Q: What does DFT (r2SCAN) give for IrGe<sub>4</sub> (space group P3<sub>1</sub>21)?
A: The shear modulus of elasticity is 69 GPa and the Young's modulus of elasticity is 174 GPa.

Q: What does DFT (r2SCAN) give for Li<sub>2</sub>B (space group Cmcm)?
A: The shear modulus of elasticity is 28 GPa and the Young's modulus of elasticity is 68 GPa.

Task: estimate the r²SCAN+rVV10 result for Sr<sub>2</sub>Pt<sub>2</sub>In (space group C2/c).
Answer: shear modulus of elasticity 31 GPa and Young's modulus of elasticity 80 GPa

Q: What does r²SCAN+U give for Ba<sub>8</sub>Ca<sub>7</sub>HgMo<sub>8</sub>F<sub>56</sub> (space group P1)?
A: The shear modulus of elasticity is 19 GPa and the Young's modulus of elasticity is 51 GPa.

Q: What does DFT (r2SCAN) give for Rb3CuO2 (space group P21/c)?
A: The shear modulus of elasticity is 10 GPa and the Young's modulus of elasticity is 28 GPa.

Task: estimate the DFT (r2SCAN) result for ErTiGe (space group P4/nmm).
Answer: shear modulus of elasticity 62 GPa and Young's modulus of elasticity 154 GPa

Task: estimate the DFT (r2SCAN) result for TiGaGe (space group Cmcm).
Answer: shear modulus of elasticity 78 GPa and Young's modulus of elasticity 192 GPa

Task: estimate the r²SCAN+rVV10 result for CaCdSeS (space group P3m1).
Answer: shear modulus of elasticity 11 GPa and Young's modulus of elasticity 31 GPa

Q: What does DFT (r2SCAN) give for NbIrSi (space group Pnma)?
A: The shear modulus of elasticity is 134 GPa and the Young's modulus of elasticity is 344 GPa.

Q: What does r²SCAN+rVV10 give for Rb<sub>4</sub>CdCl<sub>6</sub> (space group R-3c)?
A: The shear modulus of elasticity is 11 GPa and the Young's modulus of elasticity is 28 GPa.

Task: estimate the DFT (r2SCAN) result for Ho<sub>4</sub>PdGa<sub>12</sub> (space group Im-3m).
Answer: shear modulus of elasticity 60 GPa and Young's modulus of elasticity 146 GPa

Q: What does r²SCAN+rVV10 give for SrAcIn<sub>4</sub>Bi<sub>4</sub> (space group P-3m1)?
A: The shear modulus of elasticity is 7 GPa and the Young's modulus of elasticity is 19 GPa.